Simulation summary

Within AFQMC, Sr$_2$SeTe (R3m) is found to have a cohesive energy of 3.872 eV/atom.
LiMn$_3$S$_4$F$_2$ (P$\bar{3}$m1) (-2% uniaxial strain along [11-20]) was studied in r2SCAN+rVV10, where its net moment equals 1.20 μB/atom.
Within OFR2, LaYGaAl (F$\bar{4}$3m) is found to have an energy of formation of -0.50 eV/atom.
RhPtAl2 (Cmmm) (on the lattice of RhNiAl2) was studied in PBEsol, where its lowest optical phonon at the zone centre (negative if imaginary) equals 110.8 cm⁻¹.
Within r2SCAN, ZnAl$_2$SnAs$_4$ (I$\bar{4}$2m) (remark: without LO-TO splitting) is found to have a top optical phonon of 361 cm-1.
indium digermanate (Fd$\bar{3}$m) was studied in r2SCAN+D3(BJ)-ATM, where its mean electronic relative permittivity equals 4.274, its long-wavelength refractive index (mean over directions) equals 2.067 and its birefringence (extraordinary less ordinary index) equals 0.000.
Within QSGW, RbRhSe$_2$ (R3m) is found to have a calculated smallest direct gap of 2.354 eV.
Within PBEsol, BaCa$_4$Cd (P4/mmm) (-1.5% biaxial strain in the (001) plane) is found to have a density of states within about 0.2 eV of the Fermi level of 1.233 states/eV per atom and a mean in-plane stress, positive in tension of -0.409 GPa.
Within BLYP, BaRhAl$_6$ (P4/mmm) (remark: doubtful: it includes the strain energy of another functional's geometry) is found to have an energy of formation of -0.55 eV/atom.
Within M06, Sc$_2$InGaN$_4$ (Cmmm) is found to have a calculated band gap of 2.05 eV.
Within LDA, WSnS$_2$Se$_2$ (P$\bar{3}$m1) is found to have a volume of 20.5 Å³/atom.
Within PET-MAD-S 1.6 (machine-learned potential), Mg$_7$Ga (P$\bar{6}$m2) is found to have a volume of 21.6 Å³/atom.
Within GFN1-xTB (tight binding), Ga$_5$Al$_2$NAs$_6$ (R3m) is found to have a volume of 21.7 Å³/atom.
MgZn$_2$SSe$_2$ (Cm) was studied in r2SCAN, where its energy of formation equals -1.09 eV/atom.
CaAuInGa (C2/m) (at 1.5 GPa) was studied in PBEsol, where its volume equals 20.7 Å³/atom.
Within HSE06, Au5Sn (C2) (remark: doubtful: it includes the strain energy of another functional's geometry) is found to have an energy of formation of -0.03 eV/atom. Experiment gives Au5Sn (ζ′, hcp, R32) a formation enthalpy of -34.8 kJ/mol.